Computed values

Compound  System  Theory  Remark  Result
bare α-quartz SiO2(0001), closed by siloxane bridges  reaction H2S → SH* + H* (dissociative adsorption), 1.44 nm² cell  RPBE//r2SCAN+rVV10  r2SCAN+rVV10 missed its lab check on barriers; may be largely strain; the products lie above the transition state; the saddle covers only part of the step; the saddle may be that of another motion  activation barrier (from the adsorbed state) 2.50 eV; transition-state energy (relative to the separated reactants) 2.57 eV
Si(111), with one H on each top Si atom  etch step (*Si)Ge(OH)3 + HF(g) → *SiH + GeF(OH)3(g) (HF breaking the last Ge-Si back bond), 1.15 nm² cell  HSE06-D3(BJ)//r2SCAN+rVV10 with a CCSD(T) cluster correction  r2SCAN+rVV10 missed its lab check on barriers  activation barrier (from the adsorbed state) 2.32 eV; transition-state energy (relative to the separated reactants) 1.83 eV; reverse barrier (from the adsorbed products) 2.09 eV